Calculated properties

interfacial Al in the Cu(111)/Si3N4(0001) coincidence interface (beta polymorph of Si3N4), 0.50 nm² of interface per solute atom, surface cell ratio 9:1, relative rotation 0°, residual Si3N4 strain -0.3% / -0.3% | r2SCAN (remark: not checked against measurements; an idealized interface, with no sites tried inside the Si3N4) | minimum segregation energy over all sites, relative to a substitutional site in bulk Cu (negative if bound): -0.27 eV
quartz (SiO2) (P3221, #154), defect pair of a substitutional C impurity at the O site and interstitial Cu (C_O–Cu_i), charge 0, spin 1/2, about C1 symmetry, nucleus: Si with 3 O at 1.63 to 1.65 Å and 1 C at 1.76 Å, 1.76 Å from the atom with the most spin, mean of 2 alike | HSE06 (remark: the isotropic part lacks core polarization) | smallest-magnitude principal value of the ²⁹Si hyperfine tensor: 31.2 MHz | ²⁹Si A-tensor principal component of second-largest magnitude: 39.1 MHz | ²⁹Si HF tensor principal value Aii (largest in magnitude): 40.4 MHz